Calculations on the gas-phase dissociative ionization e⁻ + GaH2(NMe3) → GaH2⁺ + NMe3 + 2 e⁻ with r2SCAN-D4//ωB97X-D3(BJ) (remark: not checked against measurements) yield a thermochemical threshold energy at 0 K of 8.14 eV.
With optB88-vdW//rev-vdW-DF2, we obtain for the reaction AlBrCl* → AlBr* + Cl* on Al/Sc-terminated Al3Sc(111) (remark: this method puts whole depositions too far uphill) a reaction energy (each species adsorbed separately) of -0.05 eV.
With r²SCAN, we obtain for an H atom (of a hydroxyl; nearest O at 0.965 and 2.63 Å; its O has Zn at 2.03 Å (which has 4 O), Zn at 2.07 Å (4 O), In at 2.33 Å (6 O)) at interstitial H (charge +1; as a hydroxyl; nearest metals Zn at 2.6 Å, Zn at 2.6 Å, Zn at 2.7 Å, In at 2.9 Å and Ga at 3.1 Å) in amorphous InGaZnO4 (cooled at 270 K/ps) (remark: such values missed their lab check, which had only other elements; a learned potential made the glass) a quadrupole coupling C_Q of ²H of 0.306 MHz and a field-gradient asymmetry η of 0.04.
With RPBE ΔSCF on r2SCAN+rVV10 geometries, we obtain for an N atom (bonded to H and 2 C, and to Ir of the surface) of intact adsorbed HNMe2 on Ir(111) slab with a p(2×2) array of O adatoms in threefold fcc positions (¼ monolayer) (coverage 0.98 per nm²) (remark: its lab check passed, but had no case like this) a core-level N 1s binding energy (from the Fermi level, calibrated to one measured line) of 399.90 eV.
With ωB97M-V//ωB97X-D3(BJ), we obtain for gaseous GeH3I (name: iodogermane) a vertical ionization energy of 9.50 eV.
Calculations on hafnium-site mercury in monoclinic HfO2 (net spin 0 μB at charge 0 and 1 μB at charge -1) with DD-r2SCAN + one-dimensional multiphonon theory with HSE06 coupling (remark: a lower electronic state was found; the carrier changes its orbital on the way; one vibration describes it poorly; the host also self-traps holes; near or past the s-wave limit, so it only shows fast capture; such values missed their lab check badly, and real capture can be far faster) yield a direct multiphonon capture cross-section at 300 K (hole capture at charge -1) of 6.5e-14 cm².
Calculations on the gas-phase reaction WF6 + Si(OH)(NH2)3 → W(OSi(NH2)3)F5 + HF (second reactant: a molecular model of a silanol on nitride; surface modeled: silicon nitride) with r2SCAN-D4//ωB97X-D3(BJ) (remark: not checked against measurements) yield an activation enthalpy at 298 K (from separated reactants, singlet path) of 33.6 kJ/mol.
With RPBE + transition-state theory with r2SCAN vibrations, we obtain for substitutional Cu on the Al sublattice paired with a single Al vacancy in Al1 Cu3 (Pmmn) (with the a axis shorter than b) (remark: the same calculation in r2SCAN missed its lab check on diffusion in compounds; its lowest form is Cu vacancy plus 2 × Cu on Al's site; a lower path may exist) a log10 of the defect's own diffusion coefficient in cm²/s at 300 °C (along c) of -10.3.
Calculations on the homogeneous gas-phase protolytic reaction between GeH4 and N2H4 producing GeH3NHNH2 and H2 with transition-state theory with Eckart tunneling on PW6B95-D3(BJ)//ωB97X-D3(BJ) (remark: the same calculation in ωB97M-V missed its lab check on rates) yield a log10 of the rate constant in cm³ molecule⁻¹ s⁻¹ (100 °C, high-pressure limit) of -39.7, a log10 of the rate constant in cm³ molecule⁻¹ s⁻¹ (200 °C, high-pressure limit) of -34.0, a log10 of the rate constant in cm³ molecule⁻¹ s⁻¹ (300 °C, high-pressure limit) of -30.3 and a log10 of the rate constant in cm³ molecule⁻¹ s⁻¹ (400 °C, high-pressure limit) of -27.6.
Calculations on the silicon–hydrogen complex (Si_Ge–H_i) in diamond-cubic Ge (at the measured lattice, charge +1, C3v symmetry, local vibrational mode: the 2nd highest of 4, 2-fold degenerate) with r²SCAN yield an isotope shift of the harmonic wavenumber (D in place of the defect's H) of -2.5 cm-1, a harmonic H/D wavenumber ratio (D in place of the defect's H) of 1.006 and an isotope shift of the harmonic wavenumber (³⁰Si in place of ²⁸Si at the defect's Si) of -10.0 cm-1.
With r2SCAN-D4//ωB97X-D3(BJ), we obtain for the reaction GaBr2(g) + e⁻ → GaBr⁺(g) + Br⁻(g) + e⁻ (remark: not checked against measurements) a thermochemical threshold energy at 0 K of 8.02 eV.
Calculations on O on C's site in C (Fd-3m) (charge -1, 1 unpaired electron, no free-carrier scattering, 1e20 defects/cm³) with r2SCAN + T-matrix and Boltzmann transport (remark: this method missed its lab check on dopants that give free carriers; leaves out scattering by the defect's spin or reorientation; rough, as its spin state depends on the k-points) yield a lattice thermal conductivity at 200 K of 1420 W/(m K), a lattice thermal conductivity at 400 K of 536 W/(m K) and a lattice thermal conductivity at 600 K of 436 W/(m K).
Calculations on the reaction H(g) → H(surface) on H-adsorbed Pt(111) (θ = 5.0 H/nm², initially adsorbate-free surface) (0.80 nm² cell) with rev-vdW-DF2//r2SCAN+rVV10 (remark: r2SCAN+rVV10 missed its lab check; r2SCAN+rVV10's magnetism here may be an artefact) yield a mean reaction energy (from zero up to this coverage) of -2.89 eV.
With PBEsol, we obtain for randomly placed Nb vacancies in Al3Nb (I4/mmm) (D022 structure, 6.2 per 100 lattice sites, or 25% of the Nb sites) a typical distance from Nb to the nearest Nb of 3.79 Å, a typical distance from Nb to the nearest Al of 2.70 Å and a typical distance from Al to the nearest Al of 2.68 Å.
Calculations on gaseous ZrEt4⁻ (doublet, anion of: tetraethylzirconium) with ωB97X-D3(BJ) yield a zero-point energy of 6.800 eV.
Calculations on the fcc Ir(111) / 4 atomic planes of CsCl-type RuAl(110) / fcc Ir(111) junction (listed from the bottom up, matched at 15:8:15 surface cells, strained by up to 2.2%, close-packed rows parallel, the two leads twinned) with RPBE (remark: the same calculation in r2SCAN missed its lab check; an idealized interface) yield a work of adhesion (between the RuAl and the upper Ir) of 3.94 J/m².
With B3LYP-D4/C-PCM with 12 explicit outer waters, we obtain for the [Ta(C2O4)(OH)3(H2O)] species in an aqueous medium (octahedral, singlet, ligand bound by 2 carboxyl O; ligand, in any protonation state: oxalate) a mean bond length from Ta to the ligand's carboxyl O of 2.103 Å, a mean bond length from Ta to hydroxide of 1.900 Å, a mean bond length from Ta to water of 2.272 Å, a number of hydrogen bonds donated to the outer waters of 4 and a number of hydrogen bonds accepted from the outer waters of 6.
With r2SCAN+rVV10, we obtain for the reaction Mo(PhEt)2 → C16H19Mo* + H* (by C-H scission, on the surface's metal atoms; Mo(PhEt)2 = bis(ethylbenzene)molybdenum) at a full inhibitor layer of aniline (bound by aniline → C6H6N* + ½ H2; 4.5 per nm²), less one molecule per cell, on bare TiN(100) slab (1.78 nm² cell) (remark: other bonds change too) a Bader charge of the reacting C atom at the transition state of -0.39 e and a Bader charge of the reacting H atom at the transition state of 0.43 e.
Calculations on the gas-phase ion-pair formation e⁻ + NMe2 → MeN=CH2⁺ + H⁻ + e⁻ (parent molecule: dimethylaminyl radical) with r2SCAN-D4//ωB97X-D3(BJ) (remark: not checked against measurements) yield a thermochemical threshold energy at 0 K of 9.70 eV.
Calculations on the Langmuir–Hinshelwood step cyclo[C(CHCH)CHCHCHCH](a) + O(a) → cyclo[C(CHC)CHCHCHCH](a) + OH(a) over Ru(0001) with rev-vdW-DF2 (remark: not checked against measurements) yield a reaction energy (each species adsorbed separately) of 0.49 eV.
With rev-vdW-DF2, we obtain for subsurface interstitial B under the Ru/Si-terminated CsCl-type RuSi(110) surface (1.4 B atoms/nm², most stable site 2.15 to 4.3 Å deep) a height of B above the clean surface's top atoms of -3.11 Å, a distance from B to the nearest Si of 1.90 Å, a distance from B to the nearest Ru of 2.13 Å and a Bader charge of B of -1.19 e.
Calculations on the band of the C-H stretch of CH3 bonded to Si (one mode per cell) on amorphous SiO2 with 4.1 Si-CH3 per nm² (1.5 nm² cell) with rev-vdW-DF2 (remark: not checked against measurements; one small patch, and a learned potential made the glass) yield an infrared intensity (per cell, field normal to the surface) of 0.5 km/mol.
With HSE06, we obtain for Se on S's site in free-standing monolayer 1T-SnS2 (remark: such sites, shapes and spins missed their lab check) a net spin moment (charge 0) of 0.0 μB, a distance from the Se atom to its nearest neighbour, Sn (charge 0) of 2.68 Å and a Bader charge of the Se atom (charge 0) of -0.70 e.
Calculations on the CHF2CFOCH2CF3 + F⁻ channel of DEA to gaseous CF3CH2OCF2CHF2 (parent molecule: 1,1,2,2-tetrafluoroethyl 2,2,2-trifluoroethyl ether) with r2SCAN-D4//ωB97X-D3(BJ) (remark: not checked against measurements) yield a thermochemical threshold energy at 0 K of 1.80 eV.
Calculations on the sublimation In2(C7H17N2O)2(Me)4(s) → In2(C7H17N2O)2(Me)4(g) (C7H17N2O has SMILES CN(C)CC([O-])CN(C)C) (molecular crystal, space group P-1, 1 formula unit per primitive cell, an ordered model of a disordered crystal) with r2SCAN+rVV10//rev-vdW-DF2 (remark: the same calculation in rev-vdW-DF2 missed its lab check on differences between like compounds) yield a static sublimation energy (no vibrations) of 150.0 kJ/mol and a sublimation enthalpy at 298 K of 147.8 kJ/mol.
Calculations on the reaction Cl(g) → Cl(surface) on Cl adsorbed on clean GaAs(110), coverage 13.3 nm⁻² (1.35 nm² cell) with RPBE//r2SCAN+rVV10 (remark: r2SCAN+rVV10 missed its lab check on metals; a rebuilt layer, which a real surface needn't reach) yield a mean reaction energy (from zero up to this coverage) of -2.49 eV.
With r2SCAN-D4//ωB97X-D3(BJ), we obtain for dissociative electron attachment to gas-phase InCl2(OCH2CF3) yielding InCl(OCH2CF3)⁻ + Cl (remark: not checked against measurements) a thermochemical threshold energy at 0 K of 0.44 eV.
Calculations on a Sn atom (in C2H6NSn; bonded to N, and to Si of the surface) of reacted Sn(NMe2)4 (split into C2H6NSn (on Si and Ti), 2 × C2H6N (on Ti) and C2H6N (on Si)) on clean C54-TiSi2(001) (coverage 0.64 per nm²) with PBEsol ΔSCF on r2SCAN+rVV10 geometries (remark: not checked against measurements; the thin slab distorts; the surface is metastable, as it has a lower form; other products may be lower) yield a core-level Sn 3d5/2 binding-energy shift (relative to Sn bonded to 4 N in gaseous Sn(NMe2)4, after adding the adsorbate-free surface's work function) of -2.09 eV.
With PBEsol ΔSCF on r2SCAN+rVV10 geometries, we obtain for an Al atom (bonded to O and 2 C, and to O of the surface) of intact adsorbed AlMe2(OiPr) on am-Al2O3 with a surface OH concentration of 7.2 per nm² (coverage 0.90 per nm²) (remark: not checked against measurements; one small patch, and a learned potential made the glass; the surface is metastable, as it has a lower form; a bond of the surface opens) a core-level Al 2p3/2 binding-energy shift (relative to Al bonded to O and 2 C in gaseous AlMe2(OiPr)) of -0.93 eV.
Calculations on an O atom (bonded to 1 In and 3 Zn; 3.56 Å from the defect) at interstitial H (charge -1; as a hydroxyl; nearest metals Zn at 2.2 Å, Zn at 2.4 Å, Zn at 2.4 Å, Ga at 2.6 Å and In at 2.9 Å) in amorphous indium gallium zinc oxide with an atomic ratio of In:Ga:Zn = 1:1:4 with r²SCAN (remark: such values missed their lab check; a learned potential made the glass; it may ionize in a larger cell; metals trap two of the electrons, and in HSE06 such forms are almost never as stable as charge +1) yield a quadrupole coupling C_Q of ¹⁷O of -2.44 MHz and a field-gradient asymmetry η of 0.60.
Calculations on selenium-site germanium in wurtzite CdSe (P63mc) (in the growth that favours it most, with chemical potentials relative to the elements of 0 eV for Ge and -1.45 eV for Se) with r2SCAN+rVV10 with HSE06 band edges (remark: an unsure finite-size correction; not checked against measurements) yield a formation energy with Fermi level at valence band top (charge +4) of 0.43 eV.
With RPBE//rev-vdW-DF2, we obtain for an adlayer of atomic N on Al-terminated θ-CuAl2(001) (1.46 nm² cell) (remark: not checked against measurements) a mean formation energy per adsorbate (0.7 per nm², against N2(g)) of -1.15 eV.